Computed values

According to TPSS, IrO2 (space group P42/mnm) has a DOS near E$_{F}$ (about ±0.2 eV) of 0.473 states/eV per atom. According to optB86b-vdW, bcc iron (space group #229) has a DOS near E$_{F}$ (about ±0.2 eV) of 0.974 states/eV per atom, an average band velocity magnitude at E$_{F}$ of 4.074 10⁵ m/s, a spin polarization near the Fermi level of 44.45 %, a Voigt–Reuss–Hill shear modulus of 94.02 GPa, a modulus of elasticity (Hill average) of 244.5 GPa and a C$_{11}$ of 298.1 GPa. As measured, it has a shear modulus of 80.26 GPa (298 K), a Young's modulus of 197 GPa (refined iron) and a C11 of 226 GPa (α, 298 K). At the SCAN level, MoSnS$_{4}$ (space group #115) shows a DOS near E$_{F}$ (about ±0.2 eV) of 0.780 states/eV per atom. At the PBEsol level, TbTe$_{2}$ (space group #129) (ε$_{biax}$ = +2.25% in the (001) plane, all other strains zero) shows a DOS near E$_{F}$ (about ±0.2 eV) of 2.719 states/eV per atom, a spin polarization near the Fermi level of -93.27 %, a highest spin magnetic moment among all atomic sites of 5.658 Bohr magnetons and an average in-plane stress (tensile positive) of 3.156 GPa. According to PBEsol, gold (space group #225) has a DOS near E$_{F}$ (about ±0.2 eV) of 0.284 states/eV per atom, an average band velocity magnitude at E$_{F}$ of 13.37 10⁵ m/s and a melting temperature of 1084 K. Experiment gives it a melting point of 1336 K (99.9% Au). According to PW91, HfTi$_{2}$NbN$_{4}$ (space group #10) (P = 16 GPa) has a DOS near E$_{F}$ (about ±0.2 eV) of 0.402 states/eV per atom. At the r²SCAN level, PbGe5 (space group I-4m2) shows a DOS near E$_{F}$ (about ±0.2 eV) of 0.060 states/eV per atom. At the rSCAN level, TiGe (space group #194) shows a DOS near E$_{F}$ (about ±0.2 eV) of 0.278 states/eV per atom. According to PBEsol, TaNbN$_{2}$ (space group #187) (+1.5% uniaxial deformation along [11$\bar{2}$0]) has a DOS near E$_{F}$ (about ±0.2 eV) of 0.081 states/eV per atom, a ΔE vs. the undeformed cell of 3.816 meV atom⁻¹ and an applied uniaxial stress (σ > 0 for tension) of 7.784 GPa. At the RPBE level, alpha-titanium monoxide (space group #12) shows a DOS near E$_{F}$ (about ±0.2 eV) of 0.394 states/eV per atom. According to WC, B1 indium nitride (remark: doubtful) has a DOS near E$_{F}$ (about ±0.2 eV) of 0.011 states/eV per atom. At the PBE level, HfTa2C3 (space group P-3m1) (-1.5% uniaxial strain along [1-100]) shows a DOS near E$_{F}$ (about ±0.2 eV) of 0.276 states/eV per atom, a ΔE vs. the undeformed cell of 4.032 meV atom⁻¹ and an applied uniaxial stress (σ > 0 for tension) of -7.620 GPa. At the PBE level, Fe4Co2PtNi (space group C2/m) (+2% biaxial strain in the (001) plane) shows a DOS near E$_{F}$ (about ±0.2 eV) of 0.957 states/eV per atom, a spin polarization near the Fermi level of -66.63 %, a highest spin magnetic moment among all atomic sites of 2.690 Bohr magnetons, a ΔE vs. the undeformed cell of 11.04 meV atom⁻¹ and an average in-plane stress (tensile positive) of 6.843 GPa. According to r2SCAN+rVV10, Ag$_{3}$In$_{3}$SnSb (space group #6) has a DOS near E$_{F}$ (about ±0.2 eV) of 0.361 states/eV per atom. At the vdW-DF level, HfAu$_{2}$ (space group #139) shows a DOS near E$_{F}$ (about ±0.2 eV) of 0.592 states/eV per atom and an average band velocity magnitude at E$_{F}$ of 3.061 10⁵ m/s. At the optB88-vdW level, Rh$_{6}$PbGe (space group #187) shows a DOS near E$_{F}$ (about ±0.2 eV) of 0.858 states/eV per atom.